Simulation summary

HSE06 predicts that ordered In1.5Ga0.5S3 [R3] has a computed widest gap in the density of states around E_F of 1.496 eV and a computed electronic gap between occupied and empty levels of 1.496 eV.

MS2 predicts that the neutral point defect V_P in Ba2PCl [R-3m] (28-site supercell, all Δμ = 0 relative to the elemental phases) (remark: doubtful: it includes the strain energy of another functional's geometry) has a formation energy E_f of 3.13 eV.

SevenNet-l3i5 (machine-learned potential) gives a W2MoSi6(100) slab [C2/m] (11.8-Å-thick slab) a γ_surf of 2.41 J/m^2.

PBEsol gives Zr2GeSi3N8 [R3m] an isotropic shear modulus μ (Hill approximation) of 91.55 GPa, a modulus of elasticity (Hill average) of 240.0 GPa, a C11 of 370.3 GPa, a C12 of 177.7 GPa, a C13 of 133.4 GPa and a C33 of 296.6 GPa.

HSE06@PBE gives the (10-10) surface of KBiS2 [R-3m] (7.2 Å film) an E_vac − E_VBM of 5.10 eV.

PBEsol predicts that a Ge3C(10-10) slab [P63mc] (15.6-Å-thick slab) has a mean nearest-neighbour (NN) spacing of 2.113 Å, a distance between the top and bottom atomic planes of the slab of 14.10 Å and a minimum distance between any two atoms of 1.857 Å.

PBEsol predicts that SnSi2O6 [C222] has a computed energy gap of 3.30 eV.

PBE gives a freestanding sheet of ordered GeS0.5Se0.5 [P21/m] (1-layer-thick film) (remark: doubtful: it includes the strain energy of another functional's geometry) an E_f of -0.22 eV per atom.

vdW-DF predicts that a (11-20) film of ZnSiCS (about 8 Å thick (on the ordered crystal's own axes)) has an E_vac − E_VBM of 4.49 eV.

WC predicts that the neutral point defect V_As in BaZnAsF [P4/nmm] (32-site supercell, all Δμ = 0 relative to the elemental phases) (remark: doubtful: it includes the strain energy of another functional's geometry) has a formation energy E_f of 3.03 eV.

PBE predicts that an auric sulfide(010) slab [Fdd2] (7.2-Å-thick slab) has a mean nearest-neighbour (NN) spacing of 2.324 Å, a distance between the top and bottom atomic planes of the slab of 6.722 Å and a minimum distance between any two atoms of 2.214 Å.

MACE-MPA-0 (machine-learned potential) predicts that a HfZrCO(11-20) slab [R3m] (9.7-Å-thick slab) has a γ_surf of 2.10 J/m^2.

PBE+D3(BJ) predicts that the point defect Sb_Te in tellurium-I (11.1% Sb substitution) (remark: doubtful) has an average distance from the impurity site to the 2 nearest atoms of 3.058 Å.

PBEsol gives an ordered In0.5Al0.5Sb(11-20) slab [R3m] (4.5-Å-thick slab) a mean nearest-neighbour (NN) spacing of 2.674 Å, a distance between the top and bottom atomic planes of the slab of 3.038 Å and a minimum distance between any two atoms of 2.628 Å.

PBE gives Mg substituting for Ga (site 4 of 5) in Ga5N2P2As [R3m] (20% Mg) a density of electronic states g(E) within roughly 0.4 eV on either side of the Fermi level of 0.148 states/eV per atom.

rev-vdW-DF2 predicts that the point defect Cd_Ag in ReAg2Cl6 [R-3] (25% Cd substitution) has a cell length a of 6.499 Å, a unit cell dimension c of 16.85 Å, an average distance from the impurity site to the 3 nearest atoms of 2.587 Å and a relative change in mean atomic volume of 0.298 %.